[r2SCAN] monoclinic Co2Y2H7 [C2/m, No. 12]: magnetic moment = 0.00 μB per atom
[r2SCAN+U] Mg2NiO2(BO3) [Pbam]: magnetic moment = 0.00 μB per atom
[r2SCAN] SrSnN2 [R-3m]: magnetic moment = 0.00 μB per atom
[vdW-DF3-opt2] monoclinic SnRb2Br5Cl [Cm, No. 8]: magnetic moment = 0.00 μB per atom
[r2SCAN] ZrNi2Si2 [I4/mmm]: magnetic moment = 0.00 μB per atom
[r2SCAN] hexagonal Ga2Ir3La [P6/mmm, No. 191]: magnetic moment = 0.00 μB per atom
[PBE] orthorhombic Ir2CaB2 [Fddd, No. 70]: magnetic moment = 0.00 μB per atom
[PBE] orthorhombic VScGdB6 [Pmma, No. 51]: magnetic moment = 0.00 μB per atom
[r2SCAN+U] triclinic CoAgF5 [P-1, No. 2]: magnetic moment = 0.00 μB per atom
[r2SCANh] Na2TiO3 [Cmc21]: magnetic moment = 0.00 μB per atom
[r2SCAN] orthorhombic Mn4Ba3As2P4 [Pmm2, No. 25]: magnetic moment = 0.00 μB per atom
[r2SCAN] orthorhombic PtCs2Sb2 [Cmmm, No. 65] (remark: the magnetic order is undecided): magnetic moment = 0.00 μB per atom
[PBE] orthorhombic B3O4Cl [Fdd2, No. 43]: magnetic moment = 0.00 μB per atom
[PBE] tetragonal YbClF [P4/nmm, No. 129]: magnetic moment = 0.00 μB per atom
[r2SCAN] 9R-caesium nickel fluoride: magnetic moment = 0.00 μB per atom [measured: CsNiF3 (phase not stated): saturation moment per atom = 0.12 μB (4.2 K, not the form ordering near 2.7 K)]
[r2SCAN] orthorhombic Al2CuSc [Cmcm, No. 63]: magnetic moment = 0.00 μB per atom
[PBE] tetragonal Bi2Sr4O [I4/mmm, No. 139]: magnetic moment = 0.00 μB per atom
[r2SCAN+rVV10] SrHgCdF6 [P-62c]: magnetic moment = 0.00 μB per atom
[r2SCAN] monoclinic Li3B5O9 [C2, No. 5]: magnetic moment = 0.00 μB per atom
[r2SCAN+rVV10] ThV2O6 [I4/mmm]: magnetic moment = 0.00 μB per atom
[r2SCAN+rVV10] MnVOF3 [Amm2]: magnetic moment = 0.50 μB per atom
[PBE] hexagonal Rh5Sm [P6/mmm, No. 191] (remark: 4f moments left out): magnetic moment = 0.00 μB per atom
[r2SCAN] monoclinic Al4Ga5As5Te6 [C2, No. 5]: magnetic moment = 0.00 μB per atom
[r2SCAN] cubic GaNi2Mg [Fm-3m, No. 225]: magnetic moment = 0.00 μB per atom
[r2SCAN] orthorhombic NaGeB3 [Amm2, No. 38]: magnetic moment = 0.00 μB per atom
[r2SCAN+rVV10] tetragonal ordered Cs0.25Li0.75F [P4/nmm, No. 129]: magnetic moment = 0.00 μB per atom
[r2SCAN] hexagonal CuPtLa [P6_3/mmc, No. 194]: magnetic moment = 0.00 μB per atom
[r2SCAN+rVV10] CaBi2XeO4 [P4/mmm]: magnetic moment = 0.00 μB per atom
[PBE] Zr3O4S2 [I4/mmm]: magnetic moment = 0.00 μB per atom
[r2SCAN] orthorhombic NaSi2N3 [Cmc2_1, No. 36]: magnetic moment = 0.00 μB per atom
[PBEsol] Li14Sr2Ga3 [R32]: magnetic moment = 0.00 μB per atom
[HSEsol] tetragonal Al2BeSe4 [I-4, No. 82]: magnetic moment = 0.00 μB per atom